First-principles data

SrPtAuSn2 (space group P4/nmm), (100)-oriented surface, 9.4 Å thick film by r2SCAN (remark: doubtful) → N(E) within ~0.2 eV of EF 0.505 states/eV per atom
CaScSe2 (space group P4/nmm), (100)-oriented surface, 9.9 Å thick film by r2SCAN (remark: doubtful) → N(E) within ~0.2 eV of EF 0.613 states/eV per atom